Simulation summary

| Formula | Symmetry | Theory | Volume [Å³ per atom] |
|---|---|---|---|
| Mg2Zn2STe2Se | Pm | TPSS | 27.1 |